MACE-MPA-0 (machine-learned potential) run on Co5Cu3Ni4 (Cm, no. 8) finished: bulk modulus = 176 GPa